First-principles data

Crystal, Space group, Case, Functional, Theoretical band gap [eV]
LiBeSb, P63mc, -, HSE06, 1.3
RbMg4Sb3, P4/mmm, pressurized to 2 GPa, GW (G0W0 from HSE06), 1.4
Zr2AuB2, Cmmm, -, rev-vdW-DF2, 0.0
TiPt2O6, P-31m, in the HfPt2O6 lattice, B3LYP, 2.4